cubic VPt7 [Fm-3m, cubic], P = 8 GPa / PBEsol (remark: doubtful) / net spin moment 0.14 μB per atom
NbMoWSSe5 [Cm], +2.4% biaxial strain in the (001) plane / r2SCAN+D3(BJ) / N(E) within ~0.2 eV of EF 0.304 states/eV per atom / strain energy per atom 15.04 meV per atom / mean in-plane normal stress in the tension-positive convention 4.979 GPa